LaAu6 (space group C2/c), La_Au (q = 0) center (site 2 of 3), 28-atom supercell, Au-rich conditions | HSE06 (remark: doubtful: it includes the strain energy of another functional's geometry) | formation energy 2.4 eV
TaW2 (space group I4/mmm), Ta_W (q = 0) center, 27-atom supercell, W-rich conditions | PBEsol | formation energy 0.5 eV
GdAl2Si2 (space group P-3m1), Vac_Si (q = 0) center, 30-atom simulation cell, with respect to the elemental phases | HSE06 (remark: doubtful: it includes the strain energy of another functional's geometry) | formation energy 1.9 eV
Co3Zn (space group P-6m2), Vac_Zn (q = 0) center, 36-atom supercell, Zn-rich conditions | r2SCAN+rVV10 (remark: doubtful) | formation energy 1.3 eV